According to PBEsol+DMFT at 600 K with a fixed double counting, paramagnetic, V3C2 (vanadium carbide) [Cmcm] has a paramagnet's gap by DMFT of 0.0 eV, a mass enhancement by DMFT of 1.21, an electronic heat capacity coefficient γ by DMFT, per formula unit of 6.7 mJ/(mol K²), a largest instantaneous local moment along one axis by DMFT of 1.78 μB and a paramagnet's largest lasting local moment along one axis by DMFT of 0.12 μB.
At the DFT-r2SCAN level, Hf5C2 (hafnium carbide) [P63/mmc] shows a formation energy of -0.62 eV per atom.
At the r2SCAN+rVV10 level, ZrSnW2N6 (zirconium tin tungsten nitride) [P3] shows a volume of 16.1 Å³ per atom.
According to r2SCAN+U, Li2MoTcO6 (lithium molybdenum technetium oxide) [R3] has a volume of 10.0 Å³ per atom.
At the DFT-r2SCAN level, TiIr2O6 (titanium iridium oxide) [P-421m] shows a formation energy of -1.70 eV per atom.
According to DFT-r2SCAN, ZnO (zinc oxide) [Cmmm] has a bulk modulus of 167 GPa. As measured, ZnO (P63mc) has a bulk modulus of 144 GPa.
According to r2SCAN+DMFT at 600 K with J = 0.3 eV and a fixed double counting, HgVTe2 (mercury vanadium telluride) [P63/mmc] (j: 0.3, double counting: fixed, bands: r2scan, kelvin: 600) has a magnetic ions' share of the states at the poorer edge of the gap by DMFT, taken as 0 if there is no gap or a wide band sets it of 0.00 %.
At the DFT-r2SCAN level, Ni5Pt7 [P4/mmm] shows a calculated band gap of 0.00 eV.
At the DFT-r2SCAN level, Ti6N5 [C2/m] shows a volume of 10.3 Å³ per atom.
According to DFT-r2SCAN, Ag2AlSn3Ge3 (silver aluminum tin germanide) [Pmma] has an energy above competing phases of 56 meV/atom, a cohesive energy of 3.38 eV/atom and a states at Fermi level of 0.11 per eV per atom.
According to a learned potential, on a structure that the potential relaxed and DFT didn't, B2 C1 S2 Si1 [R3m] has a volume by a learned potential, on a structure that it relaxed and DFT didn't of 12.62 Å³ per atom, a formation energy by a learned potential, on a structure that it relaxed and DFT didn't of -0.436 eV per atom and an energy above rivals by a learned potential, on a structure that it relaxed and DFT didn't of 39 meV per atom.
According to r2SCAN+rVV10, Bi2 S5 Si1 [P-1] has a formation energy of -0.54 eV per atom.
According to DFT-r2SCAN, CaIr3 intermetallic [R-3m] has a density of 14.59 g/cm³, an energy above competing phases of 92 meV/atom, a cohesive energy of 6.18 eV/atom and a states at Fermi level of 1.04 per eV per atom.
At the DFT-r2SCAN level, the (120) face of O4 Si1 V2 [Imma] shows a surface energy of 1.41 J/m².
According to DFT-r2SCAN, Nb2MoO6 (niobium molybdenum oxide) [P-421m] has a volume of 11.7 Å³ per atom.
At the r2SCAN+U level, FePdF6 (iron palladium fluoride) [C2/c] shows a formation energy of -2.04 eV per atom.
At the DFT-r2SCAN level, the (001) face of Ti2VMn2C2 (titanium vanadium manganese carbide) [I4/mmm] shows a surface energy of 1.87 J/m².
At the DFT-HSE06 level, Sr4Ca4Ti3Ge5O24 [P1] shows a calculated band gap with spin-orbit coupling of 4.38 eV.
At the DFT-r2SCAN level, NaLaRu4As4 (sodium lanthanum ruthenium arsenide) [Cmmm] shows a bulk modulus of 85 GPa.
According to DFT-r2SCAN, Au1 Ga1 O5 Si1 [Pmma] has a volume of 12.5 Å³ per atom.
At the DFT-r2SCAN level, Co2 Fe1 Ni1 P4 Sr2 [P-4m2] shows a density of 5.25 g/cm³, an energy above competing phases of -8 meV/atom, a cohesive energy of 4.44 eV/atom and a states at Fermi level of 0.39 per eV per atom.
At the DFT-r2SCAN level, Mn1 O1 S3 Sr2 [P-1] shows a density of 3.67 g/cm³, an energy above competing phases of 74 meV/atom and a cohesive energy of 4.64 eV/atom.
At the r2SCAN+U+rVV10 level, Bi2Co2O5 (bismuth cobalt oxide) [Pccn] shows a formation energy of -1.25 eV per atom.
According to DFT-r2SCAN, GeRuSiO6 [P21] has a net magnetic moment of 0.00 μB per atom.